r2SCAN gives a phosphorus atom occupying an oxygen lattice site in monoclinic hafnium(IV) oxide (O sublattice position coordinated by 3 Hf atoms, mean separation 2.08 Å, total spin magnetization 1 μB (charge state +6), 0 μB (charge state +5), metastable state of the +5 defect) (remark: it has rearranged away from the named sites; one charge is never the lowest (negative U); an unsure charge correction) a mass-weighted structural difference ΔQ = (Σ mi ΔR_i²)^½ between charge states +6 and +5 of 6.10 amu^½ Å and a largest single-atom relaxation between charge states +6 and +5 of 0.64 Å.